Calculated properties

P_Si at the a-Ti0.50(Si,Ge)0.50/Si0.5Ge0.5 contact (sample 12, plane 3, site 2, neighbours: 2 Ge, 2 Si); a tunnelling model on HSE06 with spin–orbit coupling; common logarithm of the specific contact resistance ρc in Ω·cm²: -9.35
Sb_Ge at the a-Ni0.50(Si,Ge)0.50/Si0.5Ge0.5 interface (layer 3, site 4, neighbors: 4 Si, sample 2); a tunnelling model on HSE06 with spin–orbit coupling; common logarithm of the specific contact resistance ρc in Ω·cm²: -9.32
Sb for Si in plane 5 (site 1, with 4 Si as neighbours) at a contact of amorphous Co0.50Si0.50 on Si, sample 2; a tunnelling model on HSE06 (VASP, unrelaxed); common logarithm of the specific contact resistance ρc in Ω·cm²: -9.38
Se-doped a-Ti0.50Si0.50/Si contact (wide sample 4, dopant on Si site 3 in plane 1, coordination: 3 Ti + 3 Si); a tunnelling model on HSE06 with spin–orbit coupling; common logarithm of the specific contact resistance ρc in Ω·cm²: -9.27
substitutional Sb on Ge site 6 of plane 4, with 2 Ge and 2 Si nearest neighbors, in wide sample 6 of an amorphous Ti0.50(Si,Ge)0.50 contact to Si0.5Ge0.5; a tunnelling model on HSE06 with spin–orbit coupling; common logarithm of the specific contact resistance ρc in Ω·cm²: -9.16
tin dopant replacing silicon at site 1 of plane 1, next to 3 Ti, 2 Ge and 1 Si atoms, at the interface between Si0.5Ge0.5 and amorphous Ti0.62(Si,Ge)0.38 (sample 3); a tunnelling model on r2SCAN (our DFT code, unrelaxed); common logarithm of the specific contact resistance ρc in Ω·cm²: -8.93
tin incorporated interstitially in an amorphous Ti0.33Si0.67 film contacting Si (site 2 of sample 3, with 2 titanium and 6 silicon neighbors); a tunnelling model on r2SCAN (VASP, relaxed); common logarithm of the specific contact resistance ρc in Ω·cm²: -9.18
B in a void on the film side of the a-Ti0.50(Si,Ge)0.50/Si0.5Ge0.5 interface (sample 16, site 3, coordinated by 3 Ti, 4 Ge and 1 Si); a tunnelling model on r2SCAN (VASP, relaxed); common logarithm of the specific contact resistance ρc in Ω·cm²: -9.23
As for Si in plane 5 (site 1, with 4 Si as neighbours) at a contact of amorphous Ti0.50Si0.50 on Si, sample 3; a tunnelling model on r2SCAN (VASP, relaxed); common logarithm of the specific contact resistance ρc in Ω·cm²: -9.55
P substituting for Si in plane 3 (site 4, 4 Si neighbors) at the a-Co0.50Si0.50/Si interface, sample 2; a tunnelling model on HSE06 with spin–orbit coupling; common logarithm of the specific contact resistance ρc in Ω·cm²: -9.30
substitutional In on Si site 4 (2 Ti and 4 Si neighbors) in layer 2 of the a-Ti0.50Si0.50/Si interface (sample 9); a tunnelling model on r2SCAN (VASP, relaxed); common logarithm of the specific contact resistance ρc in Ω·cm²: -8.89
substitutional Sb on Si site 4 (2 Ti and 2 Si neighbors) in layer 1 of the a-Ti0.50Si0.50/Si interface (sample 8); a tunnelling model on r2SCAN (VASP, relaxed, spin orbit: False); common logarithm of the specific contact resistance ρc in Ω·cm²: -9.34
C for Si in the film (site 11, with 7 Ti and 2 Si as neighbours) at a contact of amorphous Ti0.50Si0.50 on Si, sample 7; a tunnelling model on HSE06 (our DFT code, unrelaxed); common logarithm of the specific contact resistance ρc in Ω·cm²: -9.08
Ga-doped a-Ti0.33(Si,Ge)0.67/Si0.5Ge0.5 contact (sample 2, dopant on Ge site 3 in plane 1, next to 1 Ti, 2 Ge and 1 Si); a tunnelling model on r2SCAN (VASP, relaxed); common logarithm of the specific contact resistance ρc in Ω·cm²: -9.25
amorphous Ti0.50Si0.50 contact on Si (sample 14) with P in place of the Si atom at site 11 in the film (adjacent to 8 Ti and 1 Si); a tunnelling model on HSE06 with spin–orbit coupling; common logarithm of the specific contact resistance ρc in Ω·cm²: -9.13
In in a void of the film (site 1, with 1 Ge and 4 Si as neighbours) at a contact of amorphous Ti0.33(Si,Ge)0.67 on Si0.5Ge0.5, sample 3; a tunnelling model on r2SCAN (VASP, relaxed, spin orbit: False); common logarithm of the specific contact resistance ρc in Ω·cm²: -8.69